Computed values

- amorphous InGaZnO4 of low density (5.53 g/cm³), Zn atom (bonded to 4 O at 1.88 to 2.27 Å), defect-free, quenched sample 5: r²SCAN with semicore states (remark: such values missed their lab check; a learned potential made the glass) quadrupole coupling C_Q of ⁶⁷Zn 36.8 MHz